Calculated properties

Q: What does derived from a search for surface states (r²SCAN+rVV10) give for Al2GeTe in I-42d (remark: may differ on a face or cut of like energy)?
A: The surface-to-bulk band gap ratio (semilocal DFT) is 65 %.

Q: What does r²SCANh give for Be15CdS8Te8 in C2?
A: The calculated bandgap is 3.10 eV.

Q: What does r²SCAN+rVV10 give for the olivine-type Er2S4Zn (101) surface (remark: about 1.1 eV more on a face of like energy; 4f levels left out)?
A: The electron affinity (semilocal DFT) is 3.26 eV and the ionization energy (IE) calculated with a semilocal XC functional is 5.96 eV.

Q: What does DFT-HSE06 give for Bi2Pb3Po2S4 in R-3m (remark: without spin-orbit coupling)?
A: The calculated bandgap is 0.66 eV.

Q: What does HSE06+D3 give for GaInO4Zn in P21/m?
A: The volume is 11.5 A^3/atom.

Task: estimate the DFT-r2SCAN result for the Cu3Pd4 (20-1) surface in C2/m.
Answer: E_surf 1.60 J/m²

Q: What does r²SCAN+rVV10 give for NiAs-type MgPo in P63/mmc?
A: The formation energy is -0.72 eV/atom.

Q: What does DFT-r2SCAN give for Pb5Hf3Ti2O15 in Cm?
A: The formation energy is -2.66 eV/atom.

Q: What does r²SCAN+rVV10 give for Cu2Al2Te3S in C2?
A: The formation energy is -0.51 eV/atom.

Q: What does DFT-r2SCAN give for GaLi2Rh in F-43m?
A: The bulk modulus is 90 GPa.

Task: estimate the DFT-r2SCAN result for NaRbS in P4/nmm.
Answer: mass per unit volume 2.80 g/cm³, ΔE vs. competing phases -37 meV/atom and cohesive energy per atom 2.87 eV/atom

Task: estimate the DFT-r2SCAN result for Al5Ge in Cmmm.
Answer: shear elastic modulus 23 GPa and E-modulus 62 GPa